Simulation summary

the gas-phase dissociative ionization e⁻ + SeHI → SeI⁺ + H + 2 e⁻ by PBE0-D3(BJ)//ωB97X-D3(BJ) (remark: not checked against measurements) → thermodynamic threshold energy at 0 K 11.57 eV
gas-phase dissociative ionization e⁻ + IrCp(CO)(PMe3) → Ir(CO)(PMe3)⁺ + Cp + 2 e⁻ by PBE0-D3(BJ)//ωB97X-D3(BJ) (remark: not checked against measurements) → thermodynamic threshold energy at 0 K 10.63 eV
gas-phase dissociative ionization e⁻ + (SiMe2OMe)2O → CH3OSi(CH3)OSi(CH3)2OCH3 + CH3⁺ + 2 e⁻, parent molecule: 1,3-dimethoxytetramethyldisiloxane by r2SCAN-D4//ωB97X-D3(BJ) (remark: not checked against measurements) → thermodynamic threshold energy at 0 K 13.89 eV
dissociative (e,2e) reaction of gas-phase InI3 leading to neutral InI2 and the I⁺ ion by B2GP-PLYP-D3(BJ)//ωB97X-D3(BJ) (remark: not checked against measurements) → thermodynamic threshold energy at 0 K 12.83 eV
gas-phase dissociative ionization e⁻ + Rh(acac)(C4H6) → Rh(C4H6) + acac⁺ (rearranged) + 2 e⁻, acac: acetylacetonato, ligand: butadiene by ωB97M-V//ωB97X-D3(BJ) (remark: not checked against measurements) → thermodynamic threshold energy at 0 K 12.51 eV
polar dissociation of an isolated InHI molecule to InH⁺ and I⁻ by electron impact by B2GP-PLYP-D3(BJ)//ωB97X-D3(BJ) (remark: not checked against measurements) → thermodynamic threshold energy at 0 K 6.69 eV
gas-phase dissociative ionization e⁻ + EtPO3H2 → CH2P(O)(OH)2 + CH3⁺ + 2 e⁻, parent molecule: ethylphosphonic acid by ωB97M-V//ωB97X-D3(BJ) (remark: not checked against measurements) → thermodynamic threshold energy at 0 K 13.62 eV
dissociative (e,2e) reaction of gas-phase SbCl2I leading to neutral SbClI and the Cl⁺ ion by PBE0-D3(BJ)//ωB97X-D3(BJ) (remark: not checked against measurements) → thermodynamic threshold energy at 0 K 16.24 eV
gas-phase dissociative electron attachment e⁻ + SiF(NMe2)3 → SiF(NMe2)2⁻ + NMe2 by ωB97M-V//ωB97X-D3(BJ) (remark: not checked against measurements) → thermodynamic threshold energy at 0 K 2.99 eV
gas-phase dissociative electron attachment e⁻ + BCl2(OEt) → BCl(OEt)⁻ (as loosely held pieces) + Cl by B2GP-PLYP-D3(BJ)//ωB97X-D3(BJ) (remark: not checked against measurements) → thermodynamic threshold energy at 0 K 4.01 eV
dissociative attachment process e + WOCl4 → Cl + WOCl3⁻ in the gas phase by ωB97M-V//ωB97X-D3(BJ) (remark: not checked against measurements) → thermodynamic threshold energy at 0 K 0.23 eV
H⁻ formation from gas-phase MnH by electron attachment with loss of atomic Mn by CCSD(T)//ωB97X-D3(BJ) (remark: not checked against measurements; a ground state's spin is unsure) → thermodynamic threshold energy at 0 K 0.84 eV
gas-phase DEA channel Ge(NH2)2 + e⁻ → Ge(NH2)⁻ + NH2 by PBE0-D3(BJ)//ωB97X-D3(BJ) (remark: not checked against measurements) → thermodynamic threshold energy at 0 K 3.22 eV
polar dissociation of an isolated GaCl(AsH3) molecule to Ga(AsH3)⁺ and Cl⁻ by electron impact by ωB97M-V//ωB97X-D3(BJ) (remark: not checked against measurements) → thermodynamic threshold energy at 0 K 6.51 eV
gas-phase dissociative electron attachment e⁻ + GaMe2(O2CH) → GaMe(O2CH) + CH3⁻ by r2SCAN-D4//ωB97X-D3(BJ) (remark: not checked against measurements) → thermodynamic threshold energy at 0 K 3.21 eV
the gas-phase dissociative electron attachment e⁻ + ScI2(OH) → ScI2 + OH⁻ by ωB97M-V//ωB97X-D3(BJ) (remark: not checked against measurements; unsure, as CCSD(T) disagrees) → thermodynamic threshold energy at 0 K 3.60 eV
gas-phase dissociative ionization e⁻ + SiH2(PMe3) → SiH(PMe3)⁺ + H + 2 e⁻ by ωB97M-V//ωB97X-D3(BJ) (remark: not checked against measurements) → thermodynamic threshold energy at 0 K 9.37 eV
gas-phase dissociative ionization e⁻ + Ga(NMe2) → Ga⁺ + NMe2 + 2 e⁻ by ωB97M-V//ωB97X-D3(BJ) (remark: not checked against measurements) → thermodynamic threshold energy at 0 K 8.98 eV
gas-phase dissociative ionization e⁻ + SnH3(vinyl) → SnH2(vinyl)⁺ + H + 2 e⁻ by PBE0-D3(BJ)//ωB97X-D3(BJ) (remark: not checked against measurements) → thermodynamic threshold energy at 0 K 10.06 eV
dissociative attachment process e + AlFCl → F + AlCl⁻ in the gas phase by CCSD(T)//ωB97X-D3(BJ) (remark: not checked against measurements) → thermodynamic threshold energy at 0 K 4.49 eV
polar dissociation of an isolated WH2F3 molecule to WHF3⁺ and H⁻ by electron impact by PBE0-D3(BJ)//ωB97X-D3(BJ) (remark: not checked against measurements) → thermodynamic threshold energy at 0 K 10.13 eV
F⁺ + Rh + 2e⁻ channel in the electron ionization of gas-phase RhF by PBE0-D3(BJ)//ωB97X-D3(BJ) (remark: not checked against measurements; a ground state's spin is unsure; an atom's spin-orbit lowering may be too small) → thermodynamic threshold energy at 0 K 21.28 eV
gas-phase electron-impact dissociative ionization e + FNO → NF⁺ + O + 2e by PBE0-D3(BJ)//ωB97X-D3(BJ) (remark: not checked against measurements) → thermodynamic threshold energy at 0 K 17.99 eV
production of CH3⁻ plus CH2I by dissociative attachment of a free electron to vapor-phase C2H5I, parent molecule: iodoethane by PBE0-D3(BJ)//ωB97X-D3(BJ) (remark: not checked against measurements) → thermodynamic threshold energy at 0 K 3.79 eV
gas-phase ion-pair formation e⁻ + AlMe(O2CH) → AlMe⁺ + O2CH⁻ + e⁻ by B2GP-PLYP-D3(BJ)//ωB97X-D3(BJ) (remark: not checked against measurements) → thermodynamic threshold energy at 0 K 8.42 eV
PHBr + H⁻ channel of DEA to gaseous PH2Br by B2GP-PLYP-D3(BJ)//ωB97X-D3(BJ) (remark: not checked against measurements) → thermodynamic threshold energy at 0 K 2.65 eV
dissociative (e,2e) reaction of gas-phase HfOI2 leading to neutral HfI2 and the O⁺ ion by B2GP-PLYP-D3(BJ)//ωB97X-D3(BJ) (remark: not checked against measurements) → thermodynamic threshold energy at 0 K 21.21 eV
gas-phase dissociative ionization e⁻ + Hf(MeCp)Me(OMe) → Hf(MeCp)(OMe) + CH3⁺ + 2 e⁻ by r2SCAN-D4//ωB97X-D3(BJ) (remark: not checked against measurements) → thermodynamic threshold energy at 0 K 13.23 eV
gas-phase dissociative ionization e⁻ + SiH3(OMe) → SiH3 + OCH3⁺ (rearranged) + 2 e⁻ by B2GP-PLYP-D3(BJ)//ωB97X-D3(BJ) (remark: not checked against measurements) → thermodynamic threshold energy at 0 K 11.87 eV
gas-phase dissociative ionization e⁻ + GaMe(OH)2 → Ga(OH)2 + CH3⁺ + 2 e⁻ by PBE0-D3(BJ)//ωB97X-D3(BJ) (remark: not checked against measurements) → thermodynamic threshold energy at 0 K 13.13 eV
gas-phase dissociative ionization e⁻ + Zn(OtBu) → Zn + OtBu⁺ (rearranged) + 2 e⁻ by CCSD(T)//ωB97X-D3(BJ) (remark: not checked against measurements) → thermodynamic threshold energy at 0 K 7.41 eV
gas-phase dissociative electron attachment e⁻ + ZnH(OMe) → Zn(OMe)⁻ + H by CCSD(T)//ωB97X-D3(BJ) (remark: not checked against measurements) → thermodynamic threshold energy at 0 K 1.77 eV